Simulation summary

Compound  Symmetry  Case  Functional  Remark  Result
rhombohedral TiMg$_2$SiO$_6$  No. 146  uniaxial strain ε = +3% along [0001]  PBE  without LO-TO splitting  highest zone-center phonon 701 cm⁻¹
rhombohedral niobium molybdenum oxide Nb$_3$MoO$_6$  No. 146  -  PBE  doubtful: it includes the strain energy of another functional's geometry  formation energy -2.02 eV per atom
wurtzite aluminum nitride  No. 186  +1.5% biaxial (0001) strain at constant perpendicular cell length  revPBE+D3(BJ)  -  energy relative to the unstrained cell 7.299 meV/atom; mean in-plane stress, positive in tension 7.432 GPa
HfZrO4  I41/a  +1.5% uniaxial strain along [001]  PBE  -  electron effective mass 0.90 electron masses